Calculations on a free-standing (111) slab of polar orthorhombic (Pca21) HfO2 with 5 cation layers (polar axis c, 1×2 cell, with 3 × (OH⁻ added on the positive face and H⁺ added on the negative face) per 90 Å² cell) with one-shot HSE06 on r2SCAN+rVV10 orbitals and geometries (remark: not checked against measurements; includes the effect of the field from its faces' net charge) yield a surface excess energy per unit area relative to the parent crystal and gaseous H2O at 0 K, averaged over both sides of 0.930 J/m^2, a relative energy ΔE taking the bulk m-phase (P21/c) and isolated H2O at 0 K as zero of 332.6 meV per cation and a total-energy change per pair of compensating surface charges, relative to the bare film, with H2O consumed (negative if favored) of -1.595 eV.
With HSE06 on r2SCAN+rVV10 geometries, we obtain for a free-standing (011) slab of polar orthorhombic (Pca21) ZrO2 with 8 cation layers (polar axis c, with 1 × (O replaced by NH) on each face per 38 Å² cell, faces named by its polarization as cut) (remark: not checked against measurements; the film left that phase as it relaxed, and what it became depends on the search) a surface excess energy per unit area, averaged over the top and bottom surfaces and referenced to the crystal and free NH3 and H2O at 0 K of 1.661 J/m^2 and an E − E_ref (ref.: bulk monoclinic P21/c with isolated NH3 and H2O at 0 K) of 553.0 meV per cation.